First-principles data

At the GGA-PBEsol level, GaRhSr(101) (#129) (15.0 Å thick layer) shows an electronic density of states near the Fermi level (within about 0.2 eV) of 0.656 states/eV per atom.
According to r²SCAN, the (110) surface of TaWN2 (Cmc21) (12.2 Å film) has an electronic density of states near the Fermi level (within about 0.2 eV) of 0.375 states/eV per atom.
At the HSE level, the (110) surface of Pt3Cu (P4/mmm) (7.7 Å film) shows an electronic density of states near the Fermi level (within about 0.2 eV) of 0.608 states/eV per atom.
At the GGA-PBEsol level, the (100) surface of TaPt2Pd (Pmmn) (13.6 Å film) shows an electronic density of states near the Fermi level (within about 0.2 eV) of 0.443 states/eV per atom.
At the LDA level, a 2D sheet of Nb2TiSnS8 (#8) (2-layer slab) shows an electronic density of states near the Fermi level (within about 0.2 eV) of 0.421 states/eV per atom.
At the r²SCAN level, GaCuHf4(101) (#124) (8.1 Å thick layer) shows an electronic density of states near the Fermi level (within about 0.2 eV) of 0.923 states/eV per atom.
At the HSE level, the (111) surface of Ni2As (Fm-3m) (9.3 Å film) shows an electronic density of states near the Fermi level (within about 0.2 eV) of 0.612 states/eV per atom.
According to TM, AlAuNiHf (#164) has an electronic density of states near the Fermi level (within about 0.2 eV) of 0.476 states/eV per atom.
According to LDA, a 2D sheet of V2TaHfS8 (#10) (1 ML) has an electronic density of states near the Fermi level (within about 0.2 eV) of 0.597 states/eV per atom, a spin polarization near the Fermi level of 52.25 % and a largest single-site spin moment (m_max) of 1.075 μ_B.
At the HISS level, a (11-20) slab of nickel carbide (Ni3C) (#182) (11.3 Å thick layer) shows an electronic density of states near the Fermi level (within about 0.2 eV) of 0.347 states/eV per atom.
According to HISS, InCo2Nb2(101) (#127) (7.0 Å thick layer) has an electronic density of states near the Fermi level (within about 0.2 eV) of 0.352 states/eV per atom.
At the LDA level, CuThAsO(100) (#129) (7.9 Å thick layer) shows an electronic density of states near the Fermi level (within about 0.2 eV) of 0.308 states/eV per atom.
At the GGA-PBEsol level, the (010) surface of AgTeSe4 (P2/c) (7.9 Å film) shows an electronic density of states near the Fermi level (within about 0.2 eV) of 0.413 states/eV per atom.
At the HISS+SOC level, Mo3VTa2(101) (#123) (9.0 Å thick layer) shows an electronic density of states near the Fermi level (within about 0.2 eV) of 0.543 states/eV per atom.
At the GGA-PBEsol level, Pt2BaSb2(110) (#12) (14.3 Å thick layer) shows an electronic density of states near the Fermi level (within about 0.2 eV) of 0.478 states/eV per atom.
According to r²SCAN, TiSrSb2 (#166) has an electronic density of states near the Fermi level (within about 0.2 eV) of 0.310 states/eV per atom and a mean carrier speed at the Fermi energy of 4.300 10⁵ m/s.